| Formula | Symmetry | Method | Result | experiment |
|---|---|---|---|---|
| Mn2FeGaN | C2/m | r2SCAN | theoretical density 6.93 g/cm³; signed distance to the hull of all other phases (positive above) 52 meV atom⁻¹; cohesive energy of the solid 4.08 eV/atom; DOS at EF 0.34 per eV per atom | - |
| LiMnRhO4 | Imma | r2SCAN+U+rVV10 | theoretical density 5.33 g/cm³; signed distance to the hull of all other phases (positive above) -16 meV atom⁻¹ | - |
| FeF3 | P6/mmm | r2SCAN+U | theoretical density 3.01 g/cm³; signed distance to the hull of all other phases (positive above) 19 meV atom⁻¹ | FeF3 (R-3c): density = 3.5 g/cm³ |
| LiCuGe | Pnma | r2SCAN | theoretical density 5.30 g/cm³; signed distance to the hull of all other phases (positive above) 45 meV atom⁻¹; cohesive energy of the solid 3.31 eV/atom; DOS at EF 0.23 per eV per atom | - |
| Mn2SiO4 | P-42m | r2SCAN | theoretical density 3.67 g/cm³; signed distance to the hull of all other phases (positive above) 70 meV atom⁻¹; cohesive energy of the solid 5.56 eV/atom | Mn2SiO4 (tephroite (olivine type), Pnma): density = 4.1545 g/cm³ (298 K, X-ray density, X-ray diffraction) |
| KRh2P2 | I4/mmm | PBE | theoretical density 4.98 g/cm³; signed distance to the hull of all other phases (positive above) -124 meV atom⁻¹; cohesive energy of the solid 4.62 eV/atom; DOS at EF 0.30 per eV per atom | - |
| EuRu2 | Fd-3m | r2SCAN | theoretical density 10.66 g/cm³; signed distance to the hull of all other phases (positive above) -1 meV atom⁻¹; cohesive energy of the solid 4.93 eV/atom; DOS at EF 0.89 per eV per atom | - |
| Li2Cu5S5 | P3m1 | r2SCAN | theoretical density 4.36 g/cm³; signed distance to the hull of all other phases (positive above) 24 meV atom⁻¹; cohesive energy of the solid 3.68 eV/atom; DOS at EF 0.51 per eV per atom | - |
| Y2PtTl | Fm-3m | r2SCAN | theoretical density 10.02 g/cm³; signed distance to the hull of all other phases (positive above) 134 meV atom⁻¹; cohesive energy of the solid 4.79 eV/atom; DOS at EF 0.60 per eV per atom | - |
| FeVO3(OH) | P21/c | r2SCAN+U | theoretical density 4.20 g/cm³; signed distance to the hull of all other phases (positive above) 24 meV atom⁻¹ | - |
| TlAgSe | P-62m | PBE | theoretical density 8.62 g/cm³; signed distance to the hull of all other phases (positive above) 68 meV atom⁻¹; cohesive energy of the solid 2.56 eV/atom; DOS at EF 0.15 per eV per atom | TlAgSe (TiNiSi type, Pnma): density = 8.93 g/cm³ (X-ray diffraction) |
| LaMgCu2 | R-3m | r2SCAN | theoretical density 5.77 g/cm³; signed distance to the hull of all other phases (positive above) 23 meV atom⁻¹; cohesive energy of the solid 3.51 eV/atom; DOS at EF 0.72 per eV per atom | - |
| KGaGe | P63/mmc | r2SCAN+rVV10 | theoretical density 3.67 g/cm³; signed distance to the hull of all other phases (positive above) -55 meV atom⁻¹; cohesive energy of the solid 2.96 eV/atom | - |
| PrAuAs2 | Cmce | r2SCAN | theoretical density 9.16 g/cm³; signed distance to the hull of all other phases (positive above) 39 meV atom⁻¹; DOS at EF 0.16 per eV per atom | - |
| Ta4Ge2B3 | P63/mcm | r2SCAN | theoretical density 12.40 g/cm³; signed distance to the hull of all other phases (positive above) 764 meV atom⁻¹; cohesive energy of the solid 6.37 eV/atom; DOS at EF 0.30 per eV per atom | - |
| Cs5InSn3 | P21/m | r2SCAN | theoretical density 4.08 g/cm³; signed distance to the hull of all other phases (positive above) 31 meV atom⁻¹; cohesive energy of the solid 2.04 eV/atom | - |